As measured, undoped InPO4 (orthorhombic, Cmcm) has a band gap of 4.5 eV. The neutral V$_{O}$ defect in InPO$_{4}$ (I4$_{1}$/amd, #141) (36-site supercell) was studied in DD-r2SCANH, where its computed maximum bandgap in the neighbourhood of the Fermi energy equals 5.164 eV and its computed energy of the lowest unoccupied state relative to the highest occupied state equals 5.164 eV. the FePt$_{4}$Zn (110) surface (P4/mmm, #123) (t$_{film}$ = 7.7 Å) was studied in DFT-PBEsol, where its γ$_{surf}$ equals 2.25 J/m^2. Within SOGGA, ordered Mg$_{0.5}$Hg$_{0.5}$Cu$_{4}$P$_{2}$ (C2/m, #12) (remark: doubtful: the cells may differ in a second way, such as a distortion that only some of them made, so their differences needn't come from the stated change) is found to have an average DOS within approximately ±0.4 eV of the Fermi level of 0.250 states/eV per atom. Within DFT-HSE06, ZrMoWO8 (Cc) is found to have a median photon energy of the optical transitions of 8.553 eV. Within rMS-RPBEl, the Y$_{V}$ defect in ilmenite-type CuVO$_{3}$ (R$\bar{3}$, #148) (1-in-8 replacement) is found to have a total spin magnetic moment of the cell of 2 μ_B and a maximum site-projected spin moment of 0.393 μ_B. the SrPb$_{2}$Te$_{3}$ (11$\bar{2}$0) surface (P$\bar{3}$m1, #164) (t$_{film}$ = 6.9 Å) was studied in r2SCAN+rVV10 (remark: doubtful: it includes the strain energy of another functional's geometry), where its γ$_{surf}$ equals 0.66 J/m^2. Within DFT-HSE06, the neutral Vac$_{Se}$ defect (next to 3 Mn and 1 V) in MnVSe$_{3}$ (Pm, #6) (30-site supercell) is found to have a maximum site-projected spin moment of 4.385 μ_B. the HfNi$_{8}$ (100) surface (I4/mmm, #139) (t$_{film}$ = 7.6 Å) was studied in MS1 (remark: doubtful: it includes the strain energy of another functional's geometry), where its γ$_{surf}$ equals 2.35 J/m^2. Measurements on undoped GeS2 (amorphous) find an optical gap of 3.07 eV. Within HSE06+D3(BJ), the Si$_{Ge}$ defect in GeS$_{2}$ (P4$_{2}$/nmc, #137) (1-in-8 replacement) is found to have a computed maximum bandgap in the neighbourhood of the Fermi energy of 2.395 eV and a computed energy of the lowest unoccupied state relative to the highest occupied state of 2.395 eV. Within DFT-PBEsol, the Zn$_{Al}$ defect in CaAuAl$_{2}$ (Cmcm, #63) (1-in-16 replacement) is found to have a substitution energy E$_{sub}$ of 0.30 eV. Within DFT-PBEsol, the (110) surface of MgSc3Au2 (P4/mmm) (9.7 Å film) is found to have an average DOS within approximately ±0.2 eV of the Fermi level of 1.100 states/eV per atom. Hf$_{2}$ZrNbS$_{8}$ (P3m1, #156) was studied in HSE06+D3(BJ), where its average DOS within approximately ±0.4 eV of the Fermi level equals 0.174 states/eV per atom.